DFT results

Compound & Symmetry & Case & Theory & Remark & Result \\
\hline
a free-standing (110) film of 6 cation layers cut from rutile (P42/mnm) SnO2 & - & 2×1 cell, bare, doped with 1 Zn for Sn and 1 O vacancy per 43 Å² cell, dopants in the second cation layer & one-shot HSE06 on r²SCAN+rVV10 orbitals and geometries & not checked against measurements & solution energy (taking up wurtzite ZnO and giving off rutile SnO2) 2.145 eV per Zn \\
N/Cl anion-site codoped P21/c monoclinic ZrO$_2$ at 1.56% and 1.56% of anion sites respectively & - & σ = 0, Zr$_{32}$O$_{62}$NCl supercell & PBEsol & not checked against measurements & ΔE relative to the polar Pca2_1 phase -55.2 meV per formula unit \\
hafnium oxide (HfO$_2$) & Pca2$_1$ & pair made of substitutional Sr on the Hf site and a H interstitial defect, charge 0, spin 1/2, about C1 symmetry, nucleus: Hf with 7 O at 2.01 to 2.27 Å, 3.99 Å from the atom with the most spin & r²SCAN on HSE06 geometries & this charge is never the stable one; the electron may be partly the host's own; the isotropic part lacks core polarization & isotropic component of the ¹⁷⁷Hf hyperfine tensor 18.1 MHz; ¹⁷⁷Hf dipolar HFC A$_{dip}$ (A∥ = A$_{iso}$ + 2A_dip) 4.96 MHz \\
Si$_{0.75}$Ge$_{0.25}$(001) channel strained to Si with HfO$_2$/SiO$_2$ as gate dielectric & - & model's 2 Hf atoms bonded to five O in the amorphous HfO2 in a stack & PBEsol on HSE06 geometries & atoms' shifts narrowly missed their lab check; one small model of the interface; the alloy is an ordered stand-in; the frozen core made Hf's shifts 21% too large in test molecules & mean initial-state Hf 4f binding energy shift relative to the average in the amorphous HfO$_2$ interior 0.11 eV; lowest value of the initial-state Hf 4f core-level shift (CLS) with the mean line inside the a-HfO$_2$ layer taken as zero -0.17 eV; maximum Hf 4f binding-energy shift in the initial-state approximation, referenced to the mean in the amorphous HfO$_2$ interior 0.39 eV \\
gallium nitride (GaN) & - & pair made of substitutional Li on the Ga site and substitutional Si on the Ga site, +1 charge state, S = 1, near-C1 symmetry & r²SCAN on HSE06 geometries & - & N↑ − N↓ summed over all Ga atoms -0.05 electrons; N↑ − N↓ summed over all Li atoms 0.05 electrons; N↑ − N↓ summed over all N atoms 2.00 electrons; N↑ − N↓ summed over all Si atoms 0.00 electrons \\
In-Ga-Zn oxide (amorphous, 3:1:1 metal atomic ratio) & - & In atom (bonded to 6 O at 2.11 to 2.47 Å), quenched structure 6, no defects & r²SCAN with semicore states & such values missed their lab check, which had only other elements; a learned potential made the glass; the sign means little, as η is near 1 & C_Q (e²qQ/h) of ¹¹⁵In 199 MHz \\
free-standing 1T-HfS$_2$ monolayer with Ni at the S site & - & - & HSE06 & a further charge may be stable & stable defect charge q (E$_F$ = midgap) 1 e; upper limit of the stable charge-state range 2 e; lowest thermodynamically stable charge state 0.00 e \\
Hf$_{0.5}$Zr$_{0.5}$O$_2$ in the polar orthorhombic Pca2_1 structure with Al replacing 6.25% and Ti replacing 3.12% of the cations, charge-balanced by vacancies on 1.56% of the O sites & - & fully relaxed Zr$_{15}$Hf$_{14}$Al$_2$TiO$_{63}$ supercell, one special quasi-random structure & r²SCAN+rVV10 & - & average Bader charge of Al 2.59 e; average Bader charge of Hf 2.73 e; average Bader charge of Zr 2.69 e; average Bader charge of Ti 2.35 e; average Bader charge of O -1.36 e \\
(Bi, Sc) co-substituted perovskite SrTiO$_3$ (4 Bi on Sr sites and 4 Sc on Ti sites per 8 formula units) & - & one special quasirandom structure, stress-free, monoclinic Cc & PBEsol & not checked against measurements & calculated E$_{gap}$ 2.90 eV \\
structurally rearranged OH-functionalized amorphous InGaZnO$_4$ that has adsorbed 6.9 HCl molecules per square nanometer & - & reaction HCl(g) → HCl(surface, split or whole), surface unit cell of 1.16 nm² & r²SCAN+rVV10 & not checked against measurements; a rebuilt layer, which a real surface needn't reach; one patch of a glass that a learned potential made & average reaction energy from zero to this coverage -1.48 eV; avg. reaction energy, initial coverage 5.2 nm⁻², final coverage as stated -1.12 eV \\
ZrSiO4 & I41/amd & La on Zr's site next to interstitial H, charge 0, C1 symmetry, local vibrational mode: the 2nd highest of 4, a bend or wag of H across its bond to O & r2SCAN & - & change in harmonic vibrational frequency on ¹⁸O labelling of one ¹⁶O lying 0.99 Å from the H of the defect -3.3 cm-1 \\
α-cristobalite SiO2(101) with 4.9 NH2 per nm² & - & band of the Si-N stretch of NH2 bonded to Si (one mode per cell) at the reacting site after the step N-H* + Hf(NEtMe)4 → N-Hf(NEtMe)3* + HNEtMe, 1.6 nm² cell & r²SCAN+rVV10 & such values missed their lab check in r2SCAN+rVV10; one of several forms of this termination; the product may have lower forms & harmonic normal-mode frequency 928 cm-1; harmonic frequency with H replaced by D 878 cm-1 \\
TS3 for NH$_3$-assisted Si–N hydrolysis of Si(NHSiH$_3$)$_2$(NH$_2$)-NHSiH$_3$ (Si3N4 cluster model) in water & - & 3 further explicit waters, etchant at 1 mol/L, associative path; at this point: H transfer & B3LYP-D4/C-PCM & - & Si–N_LG distance (LG: leaving group) 1.951 Å; magnitude of the unstable-mode frequency 748 cm-1 \\
Zr diffusion in the fcc Al matrix, away from grain boundaries & - & - & PBEsol & the same calculation in r2SCAN missed its lab check & Zr_Al–V_Al pair migration barrier 1.29 eV \\
In-Ga-Zn oxide (amorphous, 4:1:1 metal atomic ratio) & - & O atom (bonded to 2 In and 1 Ga; 2.76 Å from the defect) at interstitial H (charge +1; as a hydroxyl; nearest metals In at 2.5 Å, Zn at 2.5 Å, In at 2.6 Å, In at 2.8 Å and In at 3.0 Å) & LAK on r²SCAN geometries & such values missed their lab check; a learned potential made the glass & ¹⁷O QCC (C_Q) 4.98 MHz \\
orthorhombic antipolar ZrO$_2$ (space group No. 61, Pbca) containing europium on 12.5% of its cation sites and charge-balancing oxygen vacancies on 3.12% of its O sites & - & fully relaxed Zr$_{28}$Eu$_4$O$_{62}$ supercell, one special quasi-random structure & LDA & not checked against measurements & shortest lattice parameter of the pseudocubic cell 5.066 Å; intermediate edge length of the pseudocubic cell 5.106 Å; longest edge of the pseudocubic cell 5.185 Å \\